## Nb4WRh (space group P2/m)
r²SCAN results
Nb 4d projected DOS at the Fermi level (states/eV per Nb atom): 0.67
W 5d projected DOS at the Fermi level (states/eV per W atom): 0.69
Rh 4d projected DOS at the Fermi level (states/eV per Rh atom): 0.60

## Rh5GaAl2 (space group Pbam)
r²SCAN results
stiffness coefficient c11: 365 GPa
stiffness coefficient c12: 135 GPa
stiffness coefficient c13: 155 GPa
stiffness coefficient c22: 369 GPa
stiffness coefficient c23: 163 GPa
stiffness coefficient c33: 359 GPa

## AgGa8Al6 (space group P-3)
r²SCAN results
Ag 4d projected DOS at the Fermi level (states/eV per Ag atom): 0.043
Ga 4s projected DOS at the Fermi level (states/eV per Ga atom): 0.068
Ga 4p projected DOS at the Fermi level (states/eV per Ga atom): 0.26
Al 3p projected DOS at the Fermi level (states/eV per Al atom): 0.21

## olivine-type LiNiPO4
r2SCAN+U results
effective mass of electrons: 7.80 m_e

## CaV4O8 (space group C2/m)
HSE06 results
size of the largest magnetic moment inside any vanadium atomic sphere: 1.50 μB

## W (space group Pm-3n)
r²SCAN results
DOS at EF with SOC: 0.32 per eV per atom
cohesive energy with SOC: 7.50 eV/atom
expt.: W (Im-3m): cohesive energy = 8.9 eV per atom (0 K)

## Y4NiTeSe2 (space group P2/m)
r2SCAN+rVV10 results
density of states at the Fermi level: 0.59 per eV per atom

## HfFe3Ge2 (space group P63/mmc)
r²SCAN results
logarithmic volume derivative of the magnetic moment: 1.16
bulk modulus of elasticity: 137 GPa

## Ra2LuPoO6 (space group Fm-3m)
r²SCAN results
minimum Po–O interatomic distance: 2.16 angstrom
minimum Lu–O interatomic distance: 2.19 angstrom
minimum Ra–O interatomic distance: 3.07 angstrom

## PbVF7 (space group P-1)
r2SCAN+rVV10 results
mh at 6° to [100]: 3.0 m_e
mh* (4° from b*): 5.5 m_e
hole effective mass at 14° from the c* axis: 15 m_e

## DySnF7 (space group P21)
r²SCAN results
hole effective mass along the b axis: 6.7 m_e

## NbV5Ru6 (space group Cmmm)
r²SCAN results
mean Nb Bader volume: 12.6 Å^3
mean V Bader volume: 9.5 Å^3
mean Ru Bader volume: 17.8 Å^3